Formula & Case & Method & Remark & Zn 1s XPS binding energy shift (initial-state approximation) referenced to the mean of all Zn sites in the defect-free film [eV] & Change in the atom's initial-state Zn 1s binding energy on introducing the defect [eV] \\
\hline
low-density a-InGaZnO$_4$ (ρ = 4.75 g/cm³) & Zn atom (bonded to 4 O and 1 H; to 5 O without the defect; 1.74 Å from the defect) at an O vacancy holding one H (charge -1; as H on metal; the missing O was bonded to 1 In, 1 Ga and 2 Zn; nearest metals Zn at 1.7 Å, Ga at 2.0 Å, Zn at 2.3 Å, In at 2.5 Å and Zn at 3.2 Å) & r2SCAN meta-GGA & not checked against measurements; a learned potential made the glass; it may ionize in a larger cell; metals trap two of the electrons, and in HSE06 such forms are almost never as stable as charge +1; without the cell's charged background, about 0.2 eV higher per unit of positive charge; with the core hole its sign may differ & -0.01 & 0.41 \\